When Li on Mg's site next to N on O's site in MgO (space group Fm-3m) (charge 0, spin 1, about C2v symmetry, nucleus: Mg with 5 O at 2.00 to 2.09 Å and 1 N at 2.25 Å, 2.25 Å from the atom with the most spin) is calculated with HSE06 (remark: the isotropic part lacks core polarization), the principal ²⁵Mg hyperfine value (smallest in size) is -0.96 MHz, the principal ²⁵Mg hyperfine value (middle in size) is 1.48 MHz and the principal ²⁵Mg hyperfine value (largest in size) is 1.49 MHz.